Computed values

r2SCAN run on wurtzite AlN with Mg on 8.33% of the cation sites and Ti on 8.33% of the cation sites, stress-free, one quasi-random Al40Mg4Ti4N48 cell finished: clamped static relative permittivity perpendicular to the c axis = 8.58, static dielectric constant along c at fixed strain = 10.94
PBE0-D3(BJ)/SMD//B3LYP-D4 run on splitting of the Si–Si bond of the Si model cluster SiH3-SiH3 on reaction with the H2F3⁻ anion under aqueous conditions, with 3 extra explicit water molecules and 1 M etchant, via an associative route (remark: this method missed its lab check) finished: overall free-energy barrier ΔG‡ (25 °C, largest climb from the reactants or any earlier minimum) = 95.9 kJ/mol, log10 k (Eyring, per bond, k in s⁻¹, 25 °C, 1 M etchant) = -4.0
r²SCAN+rVV10 with PBEsol's Born charges and ε∞ run on orthorhombic perovskite NaO3Ta (Pnma) (remark: this method missed its lab check; the soft mode is very sensitive to the pseudopotentials) finished: static k value (at 0 K) = 127.0
r2SCAN run on amorphous In-Ga-Zn oxide (In:Ga:Zn = 1:1:4), Zn atom (bonded to 4 O; 2.47 Å from the defect) at an O vacancy (charge +2; the missing O was bonded to 1 In, 1 Ga and 1 Zn; nearest metals In at 2.3 Å, Zn at 2.5 Å, Ga at 2.7 Å, In at 3.4 Å and In at 3.5 Å) (remark: such values missed their lab check; a learned potential made the glass) finished: QCC C_Q for Zn-67 = 17.7 MHz, asymmetry parameter of the nuclear quadrupole interaction = 0.62
r2SCAN run on wurtzite ZnO doped with 25% Cd on the cation sites, (0001)-oriented film at -1% biaxial strain, single Zn36Cd12O48 special quasirandom structure (remark: not checked against measurements) finished: piezoelectrically stiffened longitudinal sound velocity along the c axis = 5.99 km s⁻¹
r2SCAN run on amorphous In-Ga-Zn-O (In:Ga:Zn = 1:2:1), Zn atom (bonded to 4 O; 3.63 Å from the defect) at an O vacancy holding one H (charge +1; as H on metal; the missing O was bonded to 1 In, 2 Ga and 1 Zn; nearest metals Ga at 1.8 Å, Ga at 2.1 Å, In at 2.2 Å, Zn at 2.4 Å and Zn at 3.6 Å) (remark: such values missed their lab check; a learned potential made the glass) finished: QCC C_Q for Zn-67 = -22.5 MHz, asymmetry parameter of the nuclear quadrupole interaction = 0.55
rev-vdW-DF2//r²SCAN+rVV10 run on atomic F adsorbed on fluorinated bixbyite In2O3(111), with 3.4 bridging F per nm², coverage 0.56 per nm² (remark: not checked against measurements; a self-trapped state could be lower; the gap nearly closes, so it's sensitive to the cell and method) finished: binding energy to the surface (negative if bound) = -2.52 eV, E(adsorbate/surface) − E(surface) − ½E(F2) = -1.34 eV
r²SCAN+rVV10 on rev-vdW-DF2 geometries run on bare (-111) surface of the monoclinic polymorph of HfO2, ordered monolayer of the sulfonic acid C12H26O3S (R-SO3H → RSO3* + H*, R = dodecyl, H* on a surface anion), 2.29 × 10¹⁴ molecules/cm², 1 per cell (remark: this kind of calculation missed its lab check; such changes were mostly too negative) finished: WF shift vs. uncoated substrate (flat-band vacuum-level step) = -1.30 eV
transition-state theory on rev-vdW-DF2//r²SCAN+rVV10 run on pristine W(110), reaction [C5H14NSi]* + AlCl3 → Cl* + [C5H14NSi]AlCl2* at a full inhibitor layer of (dimethylamino)trimethylsilane (bound by SiMe3(NMe2) → SiC5H14N* + ½ H2; 2.0 per nm²), at a gas pressure of 10 Pa, in a 1.48 nm² simulation cell (remark: not checked against measurements; a higher saddle may lie on the way; from a constrained structure, not a true saddle; other bonds change too; with estimated vibrations) finished: log10 of the net rate per site in s⁻¹ at 150 °C, ignoring competing reactions = -7.4, log10 of the net rate per site in s⁻¹ at 250 °C, ignoring competing reactions = -4.7, log10 of the net rate per site in s⁻¹ at 350 °C, ignoring competing reactions = -3.8
PBEsol run on single Mo adatom on Cu(111) with 0.25 ML Zr substituted into the top layer (remark: the same calculation in r2SCAN+rVV10 missed its lab check on metal adatoms; the added element's arrangement is assumed) finished: adatom adsorption energy, E_ads = E(slab+atom) − E(slab) − E(atom) = -3.893 eV
scalar-relativistic MP2 run on free pair of neutral antimony and lead atoms, lowest electronic state found, relative to the separated-atom limit (remark: not checked against measurements) finished: E_int at R = 0.9 Å = 579.9 eV, E_int at R = 1 Å = 367.4 eV, E_int at R = 1.1 Å = 234.0 eV
r2SCAN run on BN (F-43m), Zn on B's site at the intrinsic stacking fault on (111), charge -1 (remark: not checked against measurements) finished: dopant segregation energy at the site closest to the fault plane, taken from the side of the polar fault with the lower dopant energy, negative values meaning segregation is favored = -0.279 eV